First-principles data

Within r2SCAN+rVV10, an F atom (bonded to C; one of 3 alike) of intact adsorbed CF3COOH on bare (-111) surface of monoclinic ZrO2 (θ = 0.75 nm⁻²) (remark: at best metastable, as a reacted form is lower; a bond of the surface opens) is found to have a fluorine–carbon bond length of 1.34 Å and a height above the topmost non-hydrogen atom of the adsorbate-free surface of 2.6 Å.
Within LAK on r2SCAN geometries, an O atom (bonded to 1 In and 2 Ga; 3.34 Å from the defect) at an O vacancy (charge 0; the missing O was bonded to 1 In and 3 Ga; nearest metals Ga at 1.6 Å, Ga at 1.7 Å, Ga at 2.3 Å, In at 2.7 Å and Ga at 3.2 Å) in amorphous In-Ga oxide (In:Ga = 1:2) (remark: such values missed their lab check; a learned potential made the glass) is found to have a ¹⁷O NMR quadrupolar coupling parameter C_Q of 5.34 MHz.
the ligand-exchange pathway from RuCl2(CO)3 + Al(CH3)3 to Ru(CH3)Cl(CO)3 + Al(CH3)2Cl in the gas phase was studied in PBE0-D3(BJ)//ωB97X-D3(BJ) (ωB97X-V for some structures) (remark: not checked against measurements), where its TS enthalpy at 298 K relative to separated reactants (singlet pathway, step 2 of 2) equals -87.2 kJ mol⁻¹.
A surface Ge atom (bonded to 4 Ge, and to Hf of the adsorbate; 1.8 Å below the adsorbate-free surface's top heavy atom) beside the adsorbed product of the step Hf(NMe2)3* → Hf(NMe2)2* + NMe2* (earlier: Hf(NMe2)4 dissociates at its bond to NMe2) on bare Ge(100) p(2×2) surface with tilted dimers (θ = 0.78 nm⁻²) was studied in HSE06 ΔSCF on r2SCAN+rVV10 geometries (remark: its lab check passed, but had no case like this; a 3p hole stands in for the 3d one; the product may have lower forms), where its BE(Ge 3d5/2) relative to E_vac of the surface prior to adsorption (single-line experimental calibration) equals 33.96 eV and its germanium 3d5/2 core-electron binding energy shift (ΔCEBE) from the same level in the substrate equals 0.14 eV.
The band of the O-H stretch of weakly hydrogen-bonded OH bonded to two Al (the lower in wavenumber of 2 such; one mode per cell) at the reacting site before the step O-SiMe3* + ZnEt2 → O-ZnEt* + SiMe3Et (earlier: SiMe3(NMe2) binds at O-H and loses NMe2 as HNMe2) on hydroxylated (0001) surface of α-Al2O3 at a bridging OH coverage of 15.3 nm⁻² (computational cell 1.4 nm² in area) was studied in r2SCAN+rVV10 (remark: such values missed their lab check in r2SCAN+rVV10; rough for a hydrogen-bonded group), where its anharmonic wavenumber ν̃_anh (Morse approximation) equals 3663 cm^-1.
Within PW6B95-D3(BJ)//ωB97X-D3(BJ), the protolytic cleavage of a ligand from RhCl3 by CH3CH(CH3)OH yielding Rh(CH3CH(CH3)O)Cl2 and HCl in the gas phase (remark: the same calculation in ωB97M-V missed its lab check on transition metals' reaction enthalpies; a ground state's spin is unsure) is found to have a ΔrH(298 K) of 6.5 kJ mol⁻¹.
Within LAK + defect scattering theory, a vacancy–carbon defect pair (V_{Ti}–C_{i}) in orthorhombic TiSi (Pnma, No. 62) (remark: not checked against measurements; only the initial slope, as a whole at.% may add far less; only metastable, as the same atoms are lower as a pair) is found to have a Δρ0,avg/c in the dilute limit of 88.4 μΩ cm per at.%.
Within optB88-vdW//rev-vdW-DF2, SiH3SiH2SiH2 adsorbed on Si-terminated PtSi(011) (axes b < a < c) precovered with 3.8 CH3 per nm² (1.58 nm² cell) (remark: the same calculation in rev-vdW-DF2 missed its lab check on clean surfaces) is found to have an E_f (vs. SiH4(g), H2(g)) of -1.13 eV and a ΔE_ads relative to the clean surface (positive = weaker adsorption) of -0.05 eV.
the CH3C(CH2)NC(CH2)NC(CH2)CH3* → CH3C(CH)NC(CH2)NC(CH2)CH3* + H* step on a η2-CuAl(001) slab with Al/Cu termination, Miller indices referred to axes b < c < a was studied in harmonic transition-state theory on r2SCAN+rVV10//rev-vdW-DF2 (remark: the same calculation in rev-vdW-DF2 missed its lab check on barriers), where its log10 of the forward rate constant in s⁻¹ at 200 °C equals 1.9, its log10 of the forward rate constant in s⁻¹ at 300 °C equals 3.9, its log10 of the forward rate constant in s⁻¹ at 400 °C equals 5.3 and its log10 of the site-normalized backward rate constant in s⁻¹ at unit coverages, 300 °C equals 3.4.
Al on Sn's site in rutile SnO2 (P42/mnm) (neutral, 1 unpaired electron, 1e20 defects/cm³) was studied in r2SCAN + T-matrix and Boltzmann transport (remark: this method missed its lab check; leaves out scattering by the defect's spin or reorientation; sensitive to a small gap between the defect's levels), where its mean phonon-defect scattering rate τ⁻¹ at 1.5 THz from the mass perturbation VM alone equals 0.43 ns⁻¹, its mean phonon-defect scattering rate τ⁻¹ at 2 THz from the mass perturbation VM alone equals 1.4 ns⁻¹, its mean phonon-defect scattering rate τ⁻¹ at 3 THz from the mass perturbation VM alone equals 7.5 ns⁻¹, its mean phonon-defect scattering rate τ⁻¹ at 4 THz from the mass perturbation VM alone equals 27 ns⁻¹, its mean phonon-defect scattering rate τ⁻¹ at 6 THz from the mass perturbation VM alone equals 59 ns⁻¹ and its mean phonon-defect scattering rate τ⁻¹ at 8 THz from the mass perturbation VM alone equals 39 ns⁻¹.
A manganese–indium defect pair (Mn_{Ga}–In_{Ga}) in wurtzite GaN (charge -1, spin 5/2, about Cs symmetry, nucleus: N with 2 Ga at 1.88 to 1.89 Å, 1 Mn at 2.06 Å and 1 In at 2.08 Å, 2.06 Å from the atom with the most spin) was studied in r2SCAN on HSE06 geometries, where its e²Qq/h (¹⁴N) equals -1.34 MHz and its Voronoi atomic spin population ρ equals 0.085 electrons.
Within LAK on r2SCAN+rVV10 geometries, Br-doped 2H-WSe2 (P63/mmc, 6.25% of Se sites substituted, 2.0×10²¹ cm⁻³) (layered bulk, periodic dopants (q = 0), undoped r2SCAN+rVV10 cell, w/o SOC) (remark: not checked against measurements) is found to have an EF − EC (rigid-band approximation, undoped host at the same electron concentration) of 0.296 eV and a DOS(EF) of the pristine host under equivalent rigid-band electron doping of 1.5e+22 per eV per cm³.
interstitial O near the interface of amorphous HfO2 on amorphous Al2O3 (4.4 Å into the amorphous HfO2 from interface 2, bonded to 1 Hf + 2 O at charge +2, bonded to 3 Hf at charge -2) was studied in r2SCAN (remark: one site in one model; the glass itself may hold the carrier; not converged with the cell's size; the same calculation in HSE06 missed its lab check), where its thermodynamic charge-state transition energy (0/-2) measured from the valence band top of amorphous HfO2 equals 0.43 eV.
Within LAK on r2SCAN geometries, a hydroxyl's O at interstitial H (charge -1; with two electrons trapped on metals) in amorphous ternary oxide containing indium and zinc in a mole ratio of 1 to 3 (remark: such values missed their lab check; a learned potential made the glass; most sites may ionize in a larger cell; most sites include a lasting rearrangement of the glass; most sites are probably less stable than at charge +1) is found to have an unsigned ¹⁷O QCC (C_Q), avg. of 29 sites of 5.36 MHz, a min abs(C_Q) of ¹⁷O over 29 sites of 2.06 MHz, a maximum magnitude of the ¹⁷O quadrupolar coupling constant C_Q over 29 sites of 7.55 MHz, a 1σ width of the distribution of oxygen-17 quadrupolar coupling (C_Q) magnitudes over 29 sites of 1.31 MHz, a 3-site mean of the magnitude of C_Q = eQV_zz/h for O-17 bound to 2 In and 1 Zn of 4.87 MHz and a 14-site mean of the magnitude of C_Q = eQV_zz/h for O-17 bound to 1 In and 2 Zn of 5.18 MHz.
A C atom (bonded to H and 3 F) of intact adsorbed CHF3 on bare (-111) surface of monoclinic HfO2 (θ = 0.76 nm⁻²) was studied in r2SCAN on r2SCAN+rVV10 geometries (remark: less sure, as electrons probably drifted into a level that the hole pulls down), where its Bader charge on core-ionised C, counting the hole's positive charge equals 0.85 e and its screening electrons gained by the adsorbate with the core hole (Bader count, which overstates charge transfer) equals 0.16.
Within r2SCAN, an In atom (neighbours O at 2.06, 2.07, 2.12, 2.16 and 2.17 Å; nearest metal In at 3.14 Å; 4.66 Å from the defect) at an O vacancy holding one H (charge 0; as H on metal; the missing O was bonded to 3 In and 1 Ga; nearest metals Ga at 1.8 Å, In at 2.3 Å, In at 2.5 Å, In at 2.8 Å and In at 3.5 Å) in a-InGaZnO (In:Ga:Zn = 10:1:1) (remark: a learned potential made the glass; it may ionize in a larger cell; this form is never the stable one in HSE06) is found to have a Ns↑ − Ns↓ in the atom's PAW sphere of 0.003 electrons, an on-site p spin magnetisation within the PAW radius of 0.003 electrons and an on-site d spin population (PAW sphere) of 0.001 electrons.
An O atom (bonded to 3 Ga; 2.73 Å from the defect) at an O vacancy (charge 0; the missing O was bonded to 3 Ga; nearest metals Ga at 1.4 Å, Ga at 1.7 Å, Ga at 2.0 Å, Ga at 3.3 Å and Ga at 3.7 Å) in a-InGaZnO (In:Ga:Zn = 1:4:1) was studied in LAK on r2SCAN geometries (remark: such values missed their lab check; a learned potential made the glass; includes a lasting rearrangement of the glass), where its ¹⁷O NMR quadrupolar coupling parameter C_Q equals 6.74 MHz.
SiI3/MoSi2(110) (tetragonal phase, Mo/Si-terminated) was studied in rev-vdW-DF2, where its closest I(ads)–Mo(surf) contact equals 2.86 Å, its closest Si(ads)–Mo(surf) contact equals 2.47 Å, its shortest bond between an Si atom of the adsorbate and an Si atom of the surface equals 2.83 Å and its longest I-Si bond length in the adsorbate equals 2.87 Å.
S on the Si site at the (114)[1-10] symmetric tilt grain boundary in C11b WSi2 (substituted for the most compressed Si atom, one solute atom per 0.82 nm² of grain boundary) was studied in r2SCAN (remark: not checked against measurements), where its solute segregation energy, referenced to a substitutional site in bulk WSi2 (negative values favour segregation) equals -0.48 eV.
Within CCSD(T)//ωB97X-D3(BJ), the homogeneous gas reaction of RhH(CO)3 with N2O yielding RhH(O)(CO)3 and N2 by transfer of an oxygen atom (remark: the same calculation in ωB97M-V missed its lab check on activation energies; part of the path wasn't followed, so the barrier may be higher; a far lower saddle may exist; its basis overbinds saddles with such heavy atoms, so the barrier is probably too low) is found to have an enthalpic barrier at 298 K from infinitely separated reactants along the singlet reaction path of 174.6 kJ mol⁻¹.
Within optB88-vdW//rev-vdW-DF2, the reaction SiH3N(CH3)2* → N(CH3)2* + SiH3* on Ru/Si-terminated CsCl-type RuSi(110) precovered with 2.1 tmm per nm² (0.97 nm² cell, tmm: trimethylenemethane) (remark: the same calculation in rev-vdW-DF2 missed its lab check on clean surfaces' barriers; the layer rearranges into a higher form than its reference, and a lower one may exist; only an estimate, as no saddle converged) is found to have a TS energy vs. gas-phase reactant of -0.12 eV and a TS energy shift, covered minus clean surface, gas-referenced of 0.80 eV.
An O atom (bonded to 2 Ga and 2 Zn; 3.87 Å from the defect) at interstitial H (charge +1; as a hydroxyl; nearest metals Ga at 2.4 Å, Zn at 2.5 Å, Ga at 2.6 Å, Zn at 3.1 Å and Zn at 3.1 Å) in amorphous ternary oxide containing gallium and zinc in a mole ratio of 1 to 1 was studied in HSE06 on r2SCAN geometries (remark: such values missed their lab check; a learned potential made the glass; includes a lasting rearrangement of the glass), where its ¹⁷O NMR quadrupolar coupling parameter C_Q equals 3.62 MHz.
Antisite gallium on the arsenic sublattice (Ga_{As}) in cubic GaAs (net spin moment: 1 μB for charge -1, 0 μB for charge -2) was studied in HSE06, where its ΔQ (-1/-2) equals 2.42 amu^½ Å and its peak atomic displacement for the -1/-2 charge-state pair equals 0.11 Å.
CH3O on Ir(111) with 2.5 Me-amd nm⁻² preadsorbed (1.61 nm² cell, Me-amd: N,N'-dimethylacetamidinate) was studied in optB88-vdW//rev-vdW-DF2 (remark: the same calculation in rev-vdW-DF2 missed its lab check on clean surfaces; the clean surface's cell may differ in width), where its ΔE_ads relative to the clean surface (positive = weaker adsorption) equals -0.10 eV.
Within HSE06, V_O near the HfO2/GaN(0001) interface (amorphous HfO2 on GaN(0001) (Ga face), interface no. 1, 0.8 Å from the interface into the HfO2, nearest neighbours 1 Ga + 2 Hf) (remark: one site in one model; one charge is only metastable; this method missed its lab check) is found to have a thermodynamic charge-state transition energy (-1/-2) from the valence band top of GaN of 4.24 eV, an E_CBM(GaN) − ε(-1/-2) of -1.03 eV, a thermodynamic charge-state transition energy (-1/-2) measured from the valence band top of amorphous HfO2 of 5.24 eV and a trap depth below the conduction band of amorphous HfO2, -1/-2 transition of 0.31 eV.
Within transition-state theory on rev-vdW-DF2//r2SCAN+rVV10, the reaction O-Al(OMe)2* + H2O → O-Al(OH)(OMe)* + MeOH (co-reactant's ligand exchange; following O-H* + Al(OMe)3 → O-Al(OMe)2* + MeOH; the grafted Al is bonded to one O and one OH of the surface) on α-cristobalite SiO2(101) with 4.9 single silanols per nm² (1.63 nm² cell) (remark: r2SCAN+rVV10 missed its lab check on barriers; the products lie above the transition state) is found to have a log_10 k(100 °C) for barrier crossing by the adsorbed reactant (k in s⁻¹) of 8.4, a log_10 k(200 °C) for barrier crossing by the adsorbed reactant (k in s⁻¹) of 9.1, a log_10 k(300 °C) for barrier crossing by the adsorbed reactant (k in s⁻¹) of 9.5 and a log_10 k(400 °C) for barrier crossing by the adsorbed reactant (k in s⁻¹) of 9.9.
Within PBEsol ΔSCF on r2SCAN geometries, an N atom (bonded to 1 Si at 1.72 Å and 5 Ti at 2.16 to 2.66 Å; 3.0 Å from the defect's centre; 0.5 Å outside the electrode's outer plane) at an N vacancy (in the electrode's outer plane) in a stack of TiN(001)/a-SiO2/TiN(001) (+1.7 O/nm²) (remark: atoms' shifts narrowly missed their lab check; one small model of the interface) is found to have an EB(N 1s, with defect) − EB(N 1s, same atom without defect) of 0.24 eV, an initial-state part of the defect-induced N 1s BE shift (same atom, with vs. without the defect) of 0.22 eV and a final-state component of the N 1s CLS vs. the same atom in the defect-free cell of 0.02 eV.
Within r2SCAN, an O atom (neighbours Zn at 1.90 Å (which has 4 O), In at 2.14 Å (5 O), In at 2.17 Å (6 O), In at 2.48 Å (7 O); 3.91 Å from the defect) at an O vacancy holding one H (charge -1; as H on metal; the missing O was bonded to 3 In; nearest metals In at 1.9 Å, In at 2.0 Å, In at 3.4 Å, In at 3.5 Å and Zn at 3.5 Å) in amorphous ternary oxide containing indium and zinc in a mole ratio of 5 to 1 (remark: not checked against measurements; a learned potential made the glass; it may ionize in a larger cell; metals trap two of the electrons, and in HSE06 such forms are almost never as stable as charge +1; without the cell's charged background, about 0.2 eV higher per unit of positive charge; with the core hole its sign may differ) is found to have an initial-state contribution to the O 1s binding energy shift from the average over O atoms in the defect-free film of -0.71 eV and an initial-state chemical shift of the O 1s XPS binding energy from the same atom's defect-free value of -0.99 eV.
The band of the antisymmetric Si-C stretch of CH3 bonded to Si (mixed with the rock of CH3 bonded to Si; one mode per cell) at the reacting site after the step SiMe3(NMe2) → SiMe3* + NMe2* on bare Ag(111) surface (computational cell 1.2 nm² in area) was studied in PBEsol (remark: such values missed their lab check in r2SCAN+rVV10; the product may have lower forms), where its band position (harmonic approximation) equals 651 cm^-1.
interstitial Ga atom in the vicinity of the a-Al2O3/a-InGa3Zn2O8 interface (z = 5.2 Å into a-Al2O3 (z = 0 at interface 2), nearest bonded atoms 4 O at q = +3 and 1 O at q = +1) was studied in r2SCAN (remark: one site in one model; shallow levels aren't counted), where its most stable charge state over the full EF range of the a-InGa3Zn2O8 bandgap equals 3 e.
Within ωB97M-V/SMD//B3LYP-D4, the second intermediate in the aqueous cleavage of the Si-Si bond of SiF3-Si(SiH3)2GeH3 (a cluster model of SiGe) by OH⁻ (3 further explicit waters, etchant at 1 mol/L, associative path; at this point: adduct) is found to have a Si(central)–Si(leaving) Wiberg index of 0.73, an intrinsic atomic orbital partial charge on the central silicon atom of 1.71 e and a net atomic charge of the leaving Si from IAO population analysis of -0.24 e.
Within HSE06 on r2SCAN geometries, a Zn atom (bonded to 4 O at 1.90 to 2.12 Å) in amorphous In-Zn oxide (In:Zn = 1:2) (defect-free, quenched sample 7) (remark: such values missed their lab check; a learned potential made the glass) is found to have a ⁶⁷Zn C_Q of 26.9 MHz.